Calculations on vacancy-compensated Nd-doped Pca2₁ ZrO2, Nd on 12.5% of cation sites and vacancies on 3.12% of O sites (stress-free, one quasi-random Zr28Nd4O62 cell, single domain, axis 1 the long one and 3 along the polarization as counted from fluorite) with DFT-HSE06 (remark: not checked against measurements; the polar phase is strongly distorted) yield an elastic constant C44 of 68 GPa, an elastic constant C55 of 54 GPa and an elastic constant C66 of 74 GPa.

With scalar-relativistic r²SCAN, we obtain for a neutral C atom interacting with a neutral Ag atom in vacuum (lowest electronic state found, head-on collision, by centre-of-mass energy) (remark: not checked against measurements) a distance of closest approach r0 at E = 1000 eV of 0.4127 angstrom and a distance of closest approach r0 at E = 3000 eV of 0.2656 angstrom.

Calculations on the reaction NiCp2* → Ni(Cp)* + (Cp)* on Si-terminated NiSi2(111) with harmonic transition-state theory on optB88-vdW//rev-vdW-DF2 (remark: the same calculation in rev-vdW-DF2 missed its lab check on barriers; DFT didn't follow the whole path) yield a log10(kf/s⁻¹) at 200 °C of 7.6, a log10(kf/s⁻¹) at 300 °C of 8.6, a log10(kf/s⁻¹) at 400 °C of 9.3, a 300 °C reverse rate constant per site at unit coverages, log10(k/s⁻¹) of -8.7 and a log10 of the reactive sticking probability at 300 °C of -0.2.

With r²SCAN-D4//ωB97X-D3(BJ), we obtain for gaseous ZrFCl2 (name: dichlorofluorozirconium) (remark: not checked against measurements) an adiabatic ionization energy (AIE) of 7.82 eV and an EA (vertical) of 0.98 eV.

With ωB97M-V//ωB97X-D3(BJ), we obtain for the gas-phase dissociation MoCp2Cl⁺ → MoCp2⁺ + Cl (remark: not checked against measurements; a ground state's spin is unsure) a dissociation energy at 0 K of 3.07 eV.

Calculations on an individual Ne atom on a defect-free, free-standing trigonal prismatic (1H) MoS2 monolayer with transition-state theory on r²SCAN+rVV10 (remark: not checked against measurements; rough, by a factor of ten or more; no tunnelling) yield a log10 of the through-sheet barrier-crossing rate (s⁻¹ per pore, from the gas phase at 1 bar, 25 °C) of -131.3, a common logarithm of the kinetic prefactor in s⁻¹ for transmission through one opening from gas at 1 bar and 25 °C of 5.2, a log10 of the through-sheet barrier-crossing rate (s⁻¹ per pore, from the gas phase at 1 bar, 400 °C) of -54.9 and a common logarithm of the kinetic prefactor in s⁻¹ for transmission through one opening from gas at 1 bar and 400 °C of 5.6.

With HSE06 on r²SCAN geometries, we obtain for an O atom (bonded to 3 Ga; 2.45 Å from the defect) at interstitial H (charge +1; as a hydroxyl; nearest metals Ga at 2.5 Å, In at 2.7 Å, Zn at 2.7 Å, In at 2.9 Å and Ga at 2.9 Å) in amorphous In-Ga-Zn oxide (In:Ga:Zn = 1:2:1) (remark: such values missed their lab check; a learned potential made the glass) a ¹⁷O C_Q of 5.39 MHz.

With DFT-HSE06, we obtain for a substitutional As impurity at the O site (AsO) in Pb2ZrTiO6 (lead zirconate titanate 50/50) (space group R3m) (on the 9b site with 1 Zr + 1 Ti + 1 Pb neighbours at a mean 2.19 Å) (remark: an unsure finite-size correction; the host's gap is unsure; not checked against measurements) a (5+/3+) CTL above the VBM of 2.13 eV and a (5+/3+) CTL below the CBM of 1.80 eV.

With r²SCAN+rVV10, we obtain for wurtzite-type Al0.75Sc0.25N doped with magnesium on 2.08% of the cation sites and oxygen on 2.08% of the anion sites (stress-free, one quasi-random Al35Sc12MgN47O cell, lowest unconstrained path found for polarization reversal in 48 formula units) a transition-state cell volume normalised by the number of cation sites of 22.70 Å3, a c/a ratio at the saddle point of 1.532 and a calculated energy band gap (at the transition state) of 3.0 eV.

With r²SCAN+rVV10, we obtain for an interstitial Ta atom (Ta_i) in AlSb (aluminium antimonide) (remark: the spin is unsure; a lower state may be missing) a μ_Ta in the PAW sphere at defect charge state q = 0 of 0.50 μB.

Calculations on a surface Mo atom (bonded to 10 Mo, and to C and Si of the adsorbate; 0.2 Å above the adsorbate-free surface's top heavy atom) beside reacted SiMe2(NMe2)2 (split into C5H15N2Si (on Mo) and CH3 (on Mo)) on clean (110) surface of molybdenum (coverage 0.89 per nm²) with r²SCAN on r²SCAN+rVV10 geometries (remark: other products may be lower) yield a net Bader charge of the molybdenum atom in the ground state of 0.26 e and a Bader charge on Mo in the core-hole state, including the charge of the hole of -0.23 e.

With r²SCAN ΔSCF, we obtain for a substitutional Ge impurity at the La site (GeLa) in hexagonal lanthanum sesquioxide (charge -1, atom: O with 3 La at 2.30 to 2.34 Å, 3.2 Å from the defect) (remark: such values missed their lab check) an O 1s BE shift referenced to the same crystallographic site in the pristine host of -0.56 eV, a ΔEB(O 1s) relative to the perfect-crystal O site average of -0.43 eV, an initial-state O 1s binding-energy shift with respect to the corresponding site in the pristine crystal of -0.45 eV and a core-hole screening component of the oxygen 1s XPS chemical shift vs. the same crystallographic site in the defect-free crystal of -0.11 eV.

With HSE06-D3(BJ)//r²SCAN+rVV10, we obtain for the reaction N-H* + Mo(NtBu)2(NMe2)2 → N-Mo(NtBu)2(NMe2)* + HNMe2 (Mo(NtBu)2(NMe2)2 = bis(tert-butylimido)bis(dimethylamido)molybdenum) at a full inhibitor layer of acetylacetone (enol) (bound by Hacac + NH2* → C5H7O2* + NH3; 3.4 per nm²) on amorphous Si3N4 surface with 4.3 NH2 nm⁻² and 4.3 NH nm⁻² (1.16 nm² cell) (remark: not checked against measurements; from a constrained structure, not a true saddle; its edge-sharing tetrahedra may be unusually reactive; one patch of a glass that a learned potential made; the slab has a lower form) an apparent barrier (transition state vs. separated reactants) of 6.74 eV and a transition-state energy difference between the inhibited and uninhibited surfaces (inhibited − uninhibited, each at its best site) of 7.24 eV.

With HSE06 on r²SCAN geometries, we obtain for a Zn atom (bonded to 4 O and 1 H; to 5 O without the defect; 1.86 Å from the defect) at interstitial H (charge -1; as H on metal; nearest metals Zn at 1.6 Å, Zn at 1.9 Å, In at 2.9 Å, Zn at 3.0 Å and Zn at 3.0 Å) in amorphous In-Zn oxide (In:Zn = 1:3) (remark: such values missed their lab check; a learned potential made the glass; usually not the lowest form at this charge) a ⁶⁷Zn quadrupole coupling C_Q (eQV_zz/h) of -4.0 MHz.

Calculations on the etch step (*Si)2(*SiH)SiH + Br2(g) → (*Si)2(*SiH)SiBr + HBr(g) (Br2 replacing H) on H-terminated Si(100)-(2×1), one H per dimer atom (1.18 nm² cell) with r²SCAN+rVV10 (remark: other bonds change too) yield a ZPE correction to the reaction energy (separated reactants → separated products) of -0.04 eV.

With ωB97X-D3(BJ), we obtain for gaseous Me2O⁺ (doublet, cation of: dimethyl ether) a shortest C–H bond distance of 1.088 angstrom, a max. C-H bond distance of 1.103 angstrom and a C-O bond distance of 1.407 angstrom.